| Crystal | Symmetry | Case | Functional | Remark | Result |
|---|---|---|---|---|---|
| Mg4ZnO5 | Cmcm | - | HSE06 | - | atomic volume 9.4 A^3/atom |
| MoNb2Ge | P4_2/mmc | compare: mixture | BEEF-vdW | - | formation energy calculated with the BEEF-vdW functional -0.276 eV/atom; BEEF-vdW ensemble standard deviation of the formation energy 0.104 eV/atom; ensemble error estimate for the energy with respect to the mixture of competing phases 39 meV/atom; share of ensemble functionals that energetically favor it over the mixture of competing phases 6 % |
| Ho3Pd2Ge3 | Cmcm | - | r2SCAN | - | E_f -1.03 eV/atom |
| KErSi2O6 | C2/c | interstitial H | the study of a defect (r2SCAN, against HSE06's band edges) | - | formation energy of the defect with the Fermi level at mid-gap, under growth conditions that favour it 1.29 eV |
| Li4Ni9O11 | R-3m | - | r2SCAN+U+rVV10 | - | atomic volume 8.8 A^3/atom |
| HgMgO2 | R-3m | (01-12) slab | r2SCAN+rVV10 | - | ionisation potential from a semi-local functional 6.08 eV; electron affinity (semilocal DFT) 3.76 eV |
| VNi7La16O24F16 | P1 | - | r2SCAN+U | - | calculated density 6.47 g/cc; ΔE vs. competing phases 129 meV/atom |
| Si3Te2O12 | R-3 | (01-15) slab | r2SCAN | may be polar | surface energy σ 1.34 J/m2 |
| Cu2PbO4 | I4_1/a | - | r2SCAN | - | E_f -0.83 eV/atom |
| CrHo2O6 | C2/c | - | r2SCAN | - | E_f -3.04 eV/atom |
| Pd8InB | P-31m | (0001) surface | r2SCAN | - | surface energy σ 1.33 J/m2 |
| NbNiSr2O6 | I4/m | (103) slab | r2SCAN | - | surface energy σ 1.15 J/m2 |
| TiAuCu3S4 | P-43m | - | HSE06 | - | magnetization M 0.00 Bohr magnetons per atom |
| TiZnCuKSe3S | Ama2 | S-site P | the study of a defect (r2SCAN, against HSE06's band edges, with one trapped carrier's self-interaction removed) | - | formation energy of the defect with the Fermi level at mid-gap, under growth conditions that favour it 2.39 eV |
| CaPt | P63/mmc | - | r2SCAN | - | bulk modulus 72 GPa |
| Mg9CaSi10As20 | I-4 | - | r2SCAN | - | calculated density 3.57 g/cc; ΔE vs. competing phases 27 meV/atom; E_coh 3.47 eV/atom |